Simulation summary

Within r²SCAN, RaY2NiO5 (space group No. 71) is found to have a shear modulus G of 76 GPa and a modulus of elasticity of 193 GPa.

V$_{5}$Se$_{4}$ (space group I4/m) (non-spin-polarized) was studied in r²SCAN, where its volume equals 15.9 A^3/atom.